Computed values

According to r²SCAN, Ra₂PtCmO₆ (space group Fm3̄m, no. 225) has a heat of formation of -2.35 eV/atom. According to r²SCAN, Sc₄Bi₂AsSe (space group P2/m, no. 10) has a heat of formation of -1.26 eV/atom. According to r²SCAN, Ba₂In₁₅Bi₂ (space group R3̄m, no. 166) has a heat of formation of -0.19 eV/atom. According to r²SCAN, HfPd₅Ge (space group P4/mmm, no. 123) has a heat of formation of -0.74 eV/atom. According to r²SCAN, Li₃(N₂H₄)(BH₄)₃ (space group P2₁, no. 4) has a heat of formation of -0.32 eV/atom. At the r2SCAN+U level, Mg2MnVO6 (space group P1) shows a heat of formation of -2.52 eV/atom. At the r2SCAN+rVV10 level, C₁₆H₃₀Al₂N₂O₂ (space group P1̄, no. 2) shows a heat of formation of -0.26 eV/atom. At the r²SCAN level, Ba3Cu2Zn4 (space group P-6m2) shows a heat of formation of -0.13 eV/atom. According to r²SCAN, MoFePt₆ (space group P4/mmm, no. 123) has a heat of formation of -0.26 eV/atom. According to r²SCAN, CaY2Co4Ga2 (space group C2/m) has a heat of formation of -0.28 eV/atom. At the r²SCAN level, CaZnGaAl₂ (space group I4mm, no. 107) shows a heat of formation of -0.41 eV/atom. According to r2SCAN+rVV10, La₄SnAs₂Te (space group P2/m, no. 10) has a heat of formation of -1.62 eV/atom. At the r2SCAN+rVV10 level, Rb₂ZnGeSe₄ (space group I4̄2m, no. 121) shows a heat of formation of -0.97 eV/atom. According to r²SCAN, CrHf₃Se₆ (space group R3̄, no. 148) has a heat of formation of -1.36 eV/atom. At the r2SCAN+rVV10 level, Pt(IO3)4 (space group P-1) shows a heat of formation of -0.34 eV/atom. At the r2SCAN+U level, NaCd2PuO6 (space group R3) shows a heat of formation of -1.85 eV/atom. According to r²SCAN, Ni₂RuS₄ (space group Imma, no. 74) has a heat of formation of -0.48 eV/atom. According to r²SCAN, Hf₅Co₄Ru (space group P4/mmm, no. 123) has a heat of formation of -0.49 eV/atom. According to r²SCAN, FeCo4Ni7 (space group P-1) has a heat of formation of -0.03 eV/atom. According to r²SCAN, Y₂Cu₂Ge₃ (space group Cmcm, no. 63) has a heat of formation of -0.68 eV/atom. According to r2SCAN+rVV10, La6Sb2Se3S (space group C2/m) has a heat of formation of -2.03 eV/atom. At the r2SCAN+rVV10 level, Sc₂OI₃ (space group C2/m, no. 12) shows a heat of formation of -2.07 eV/atom. At the r2SCAN+rVV10 level, Ni₂PtTe₆ (space group C2/m, no. 12) shows a heat of formation of -0.30 eV/atom. At the r²SCAN level, Mg₃PtGa₃Si₂ (space group P6̄2m, no. 189) shows a heat of formation of -0.34 eV/atom.